Q: What does r2SCAN give for Sb at the coincidence interface of Cu(111) with bcc Ta(110) (substituting on the most open Cu site, one solute atom per 0.78 nm², matched at 14:10 surface cells, rotated by 10.2°, Ta strained by 3.1% and -2.7%) (remark: not checked against measurements; an idealized interface, with no sites tried inside the Ta)?
A: The E_seg vs. substitutional solute in bulk Cu (E_seg < 0: segregation favored) is -0.64 eV.

Task: estimate the r2SCAN result for As_Al at the Al core of the 90° Shockley partial dislocation in AlAs (aluminum arsenide) [F-43m, #216] (Burgers vector 1/6⟨112⟩, line along ⟨110⟩, glide plane (111), core structure: glide set, with the double-period reconstruction, one defect per 16.1 Å of line).
Answer: nearest-neighbour distance of As in the bulk, charge state +1 2.55 Å, net charge on the arsenic atom from Löwdin population analysis, for the bulk defect with total charge +1 0.25 e and Hirshfeld-projected atomic moment of arsenic in the bulk for defect charge +1 0.07 Bohr magnetons

Q: What does r2SCAN give for an unsaturated bond on a Si atom bonded to three other Si atoms, close to the interface of HfSiO4 on Si(001) (0.5 Å into the Si from interface 2, the lower (001) face of Si against HfSiO4, total charge 0, reaction: Si-H + H′2 → Si-H′ + HH′) (remark: one path at one site in one model; the same calculation in HSE06 missed its lab check)?
A: The forward activation energy is 2.44 eV, the reverse energy barrier is 2.45 eV and the ΔE = E_final − E_initial is -0.02 eV.

Q: What does ωB97X-D3(BJ) give for the transition state of the gas-phase protolysis Ru(EtCp)(dmpd) + HI → Ru(dmpd)I + EtCpH (singlet path; EtCpH: 1-ethylcyclopentadiene, dmpd: 2,4-dimethylpentadienyl) (remark: a structure keeps a stray imaginary mode)?
A: The Ru···C separation in the bond undergoing cleavage is 2.18 Å, the MBO of the breaking Ru–C bond is 1.24, the H···I separation in the bond undergoing cleavage is 1.64 Å, the MBO of the breaking H–I bond is 0.82, the Ru-I distance (forming bond) is 3.02 Å and the Mayer bond order of the forming Ru-I bond is 0.30.

Q: What does PBEsol ΔSCF on r2SCAN+rVV10 geometries give for a surface As atom (bonded to 3 Ga, and to C of the adsorbate; 0.4 Å below the adsorbate-free surface's top heavy atom) beside intact adsorbed hexafluoroacetylacetone (enol) on bare GaAs(110) (coverage 0.74 per nm²) (remark: its lab check passed, but had no case like this)?
A: The binding energy offset of the arsenic 3d5/2 photoemission peak from the substrate's own peak is 0.49 eV.

Task: estimate the DD-r2SCAN + one-dimensional multiphonon theory with HSE06 coupling result for a pair made of the indium vacancy and tin replacing indium in bixbyite indium oxide (at In sites with 6 O neighbors (average 2.18 Å) and 6 O neighbors (average 2.19 Å), spin moment 1 μB in the -1 charge state and 0 μB in the -2 charge state, with the -2 charge state in a metastable structure) (remark: one charge is never the lowest (negative U); such values missed their lab check badly, and real capture can be far faster).
Answer: direct MPE electron capture cross section at room temperature (initial charge -1) 6.3e-17 cm²

Task: estimate the r2SCAN ΔSCF on HSE06 geometries result for an added Se atom (bonded to 2 Si at 2.29 Å and 1 Al at 2.38 Å; 1.4 Å into the amorphous Si3N4 from the interface at the metal face (0001) of Al0.25Ga0.75N) at an N dangling bond (backed by two Si and one Al) with Se in place of the N (charge +1; spin moment 1 μB; 1.4 Å into the amorphous Si3N4 from the interface at the metal face (0001) of Al0.25Ga0.75N) in a stack of Si3N4 on the polar faces of Al0.25Ga0.75N (remark: atoms' shifts narrowly missed their lab check; one small model of the interface; the mean of any spin-split line; its carriers may lie in a trap of the stack's own).
Answer: offset of the Al0.25Ga0.75N-VBM-referenced Se 3d binding energy from the vacuum-referenced value for H2Se vapor -9.14 eV

Task: estimate the B2GP-PLYP-D3(BJ)//ωB97X-D3(BJ) result for gaseous Mo(acac)3⁺ (triplet, cation of: tris(acetylacetonato)molybdenum) (remark: the singlet is spin-contaminated, so the true gap is probably about twice this).
Answer: triplet-to-singlet electronic energy change 0.36 eV

Task: estimate the HSE06 result for a pair made of vanadium replacing silicon and magnesium replacing silicon in 4H-silicon carbide [P6_3mc, #186] (4H polytype, charge -2, spin 1/2, on the quasi-cubic site of Si and the quasi-cubic site of Si, about C1 symmetry, nucleus: Si with 4 C at 1.85 to 1.89 Å, 3.1 Å from the atom with the most spin).
Answer: Voronoi spin population of the atom 0.007 electrons, net s-electron spin within the atom's projector augmented-wave sphere 0.003 electrons and integrated p spin density inside the atomic PAW sphere 0.004 electrons

Task: estimate the PBEsol at r2SCAN's lattice result for a pair made of hydrogen in an interstitial position and nitrogen replacing oxygen in hexagonal germanium dioxide (charge +1, C1 symmetry, local vibrational mode: the 2nd highest of 3, a bend or wag of H across its bond to N).
Answer: harmonic vibrational frequency 1152 cm⁻¹

Q: What does DD-r2SCAN give for a pair made of hydrogen in an interstitial position and lanthanum replacing zirconium in baddeleyite (zirconia) (most favourable atomic arrangement for each defect charge) (remark: not checked against measurements)?
A: The lowest eigenvalue of the elastic dipole tensor in charge state 0 (positive for lattice expansion) is 17.1 eV, the intermediate principal elastic dipole component, charge 0 (sign convention: positive = expansive) is 23.3 eV and the elastic dipole tensor, max. principal value (q = 0, > 0 for expansion) is 24.8 eV.

Task: estimate the r2SCAN+rVV10 result for the ligand transfer F* + HBr → Br* + HF, which hands Br to a top Sn atom (originally bonded to 5 O and 1 F) on fluorine-terminated rutile SnO2(110) at 9.3 F nm⁻² (simulation cell with a 1.29 nm² cross-section parallel to the surface) (remark: not checked against measurements; sensitive to the slab's thickness).
Answer: pre-reaction adsorption energy, negative for a bound state -0.34 eV, ΔE_rxn (separated reactants → separated products) -0.37 eV, energy of the adsorbed product state with respect to the separated reactants -0.76 eV and desorption energy of the gaseous reaction product 0.39 eV

Task: estimate the optB88-vdW//rev-vdW-DF2 result for the dissociation of CH2OH* into CHOH* and H* on the Si-terminated HfSi(210) surface (lattice parameters b < c < a) (remark: the same calculation in rev-vdW-DF2 missed its lab check).
Answer: ETS − EIS, with the adsorbed reactant as initial state 0.87 eV

Task: estimate the rev-vdW-DF2 result for HNMe2 adsorbed on Pt(111), with a quarter layer of O in fcc hollows (2×2) (intact molecule, surface coverage 0.94 nm^-2) (remark: not checked against measurements).
Answer: binding energy to the surface (negative if bound) -1.37 eV

Task: estimate the r2SCAN on HSE06 geometries result for nickel replacing aluminum in AlN (aluminum nitride) (charge +1, spin 1, about C3v symmetry, nucleus: N with 1 Ni at 1.93 Å and 3 Al at 1.94 Å, 1.93 Å from the atom with the most spin) (remark: may be spin-contaminated; in a test radical the isotropic part was over 25% off the all-electron value).
Answer: isotropic hyperfine parameter A_iso of ¹⁴N 1.83 MHz and ¹⁴N anisotropic hyperfine constant b (A∥ = a + 2b) -3.36 MHz

Q: What does r2SCAN give for tetragonal (P42/nmc) Hf0.75Zr0.25O2 with Mg on 3.12% of the cation sites and compensating vacancies on 1.56% of the O sites (stress-free, one quasi-random Hf23Zr8MgO63 cell) (remark: the same calculation in r2SCAN+rVV10 missed its lab check)?
A: The relative energy with respect to the ferroelectric Pca2_1 phase is 50.3 meV per formula unit.

Q: What does r2SCAN give for vacancy-assisted chromium migration in Pd2Si (palladium silicide) [P-62m, #189] (substitutional on the Pd site, paired with V_Pd) (remark: not checked against measurements; activation energies built on it missed their lab check)?
A: The in-plane migration barrier, (001) plane is 1.06 eV, the upper-bound activation energy for migration in three dimensions is 1.28 eV and the peak energy of the highest impurity–vacancy exchange step, measured from the most strongly bound impurity–vacancy pair is 0.93 eV.

Q: What does DD-RSH-CAM + a hydrogenic model with r2SCAN's band mass give for phosphorus replacing selenium in clausthalite (lead selenide) (remark: spin-orbit coupling matters here, and is left out; this method missed its lab check)?
A: The transition level ε(0/−) measured from the VBM is 0.00 eV and the transition level ε(0/−) measured down from the CBM is 0.54 eV.

Q: What does PBEsol ΔSCF on r2SCAN geometries give for a pair made of the nitrogen vacancy and germanium replacing silicon in β-silicon nitride [P6_3/m, #176] (charge +3, on the N site with 3 Si at 1.73 Å, atom: Si with 3 N at 1.66 Å, 2.4 Å from the defect) (remark: such values missed their lab check; the frozen core may make Si's shifts 10 to 20% too large)?
A: The EB(Si 2p) − EB(Si 2p, perfect crystal) is 2.03 eV.

Q: What does RPBE//rev-vdW-DF2 give for Al(N(CH3)2)3 adsorbed on Al-terminated RuAl(100) precovered with 1.9 dmbd per nm² (1.61 nm² cell, dmbd: 2,3-dimethylbutadiene) (remark: the same calculation in rev-vdW-DF2 missed its lab check on clean surfaces)?
A: The ΔE_ads (negative for stable adsorption) is 0.42 eV.

Q: What does ωB97M-V/C-PCM//B3LYP-D4 give for the aqueous cleavage of the Si-O bond of Si(OH)2-O in the ring Si(OH)2O(SiH2O)4 (a cluster model of SiO2) by HF with HCl (1 M pre-complexed etchant, +3 explicit H2O, associative route) (remark: this method missed its lab check; the change with temperature is unreliable)?
A: The common logarithm of the transition-state theory (TST) rate per bond per second with 1 molar pre-associated etchant at 80 °C is 1.4.

Task: estimate the PBEsol result for orthorhombic antipolar Hf0.5Zr0.5O2 (space group No. 61, Pbca) containing magnesium on 3.12% and tungsten on 3.12% of its cation sites (cell and ions relaxed to zero stress, single Hf15Zr15MgWO64 SQS cell) (remark: not checked against measurements).
Answer: relative energy with respect to the ferroelectric Pca2_1 phase -13.7 meV per formula unit

Q: What does G0W0@ωB97X-D3(BJ)//ωB97X-D3(BJ) give for gaseous Ir(O2CH)3 (name: tris(formato)iridium) (remark: not checked against measurements)?
A: The BE of occupied level 7 (levels counted from the highest, degeneracies grouped) is 14.2 eV, the BE of occupied level 8 (levels counted from the highest, degeneracies grouped) is 15.5 eV, the BE of occupied level 9 (levels counted from the highest, degeneracies grouped) is 16.1 eV, the BE of occupied level 10 (levels counted from the highest, degeneracies grouped) is 16.7 eV, the BE of occupied level 11 (levels counted from the highest, degeneracies grouped) is 17.2 eV and the BE of occupied level 12 (levels counted from the highest, degeneracies grouped) is 17.7 eV.

Task: estimate the r2SCAN result for germanium replacing molybdenum in MoP (molybdenum phosphide) [P-6m2, #187].
Answer: Bader charge on Ge 0.51 e, local magnetic moment on Ge 0 Bohr magnetons, defect relaxation volume 7.2 Å^3, shortest Ge-P interatomic distance 2.53 Å and shortest Ge-Mo interatomic distance 3.19 Å

Q: What does HSE06 give for argon in an interstitial position in alpha-gallium oxide (remark: the guest may have taken a host atom's site)?
A: The shortest Ar–Ga bond length, q = +4 is 2.31 Å.

Q: What does PBEsol on r2SCAN geometries give for vacancy-assisted tantalum migration in ZrSi2 (zirconium disilicide) [Cmcm, #63] (replacing Zr, paired with a vacancy on the Zr sublattice, axis lengths c < a < b) (remark: not checked against measurements; activation energies built on it missed their lab check)?
A: The in-plane migration barrier, (010) plane is 5.54 eV, the upper-bound activation energy for migration in three dimensions is 6.10 eV and the peak energy of the highest impurity–vacancy exchange step, measured from the most strongly bound impurity–vacancy pair is 5.62 eV.

Task: estimate the r2SCAN on r2SCAN+rVV10 geometries result for reacted H2O2 (split into 2 × OH (on Si)) on Si0.5Ge0.5(100)-(2×1), with one Cl on each dimer atom (coverage 0.82 per nm²) (remark: one random arrangement of the alloy; other products may be lower).
Answer: vacuum-level shift upon adsorption (vs. the adsorbate-free surface) -0.23 eV

Task: estimate the RPBE+D4 result for P at the coincidence interface of Ru(0001) with two sheets of graphene (one solute atom per 0.82 nm², matched at 13:16 surface cells, rotated by 13.9°, graphene strained by -1% and -1%) (remark: not checked against measurements; an idealized interface, with no sites tried inside the graphene; its dispersion energy is unsure; its electronic state is unsure).
Answer: minimum segregation energy over all sites, relative to a substitutional site in bulk Ru (negative if bound) -1.71 eV

Task: estimate the TASK result for a Si vacancy near the interface of SiO2 on the polar faces of 4H-SiC (model 4) (1.3 Å into the 4H-SiC from interface 2, the C face, (000-1), of 4H-SiC against SiO2, at a site bonded to 4 C) (remark: one site in one model; the defect moves or rebonds away from this site; the same calculation in HSE06 missed its lab check).
Answer: effective correlation energy U_eff at charge state -2 0.26 eV and effective correlation energy U_eff at charge state -3 0.55 eV

Task: estimate the CCSD(T) with measured sublimation enthalpies result for the reaction Ru(CH2CHCHCH2)(PhEt)(g) → Ru(s) + cyclo[C(CHCH2)CHCHCHCHCH](g) + 2 C2H4(g) (PhEt: ethylbenzene).
Answer: ΔH_298K for the reaction 0.62 eV

Task: estimate the DD-RSH-CAM result for iridium replacing gallium in GaSb (gallium antimonide) (remark: a charge may not be stable).
Answer: maximum stable charge state, q_max 1 e and lowest stable charge state -2 e

Q: What does DD-r2SCAN give for a pair made of phosphorus replacing nitrogen and calcium replacing gallium in GaN (gallium nitride) (μ_tot(q = +2) = 1 μB, μ_tot(q = +1) = 0 μB, q = +1 in a metastable atomic configuration) (remark: it has rearranged away from the named sites; one charge is never the lowest (negative U))?
A: The mass-weighted atomic displacement between the relaxed +2 and +1 charge states is 2.79 amu^½ Å and the maximum atomic displacement between charge states +2 and +1 is 0.21 Å.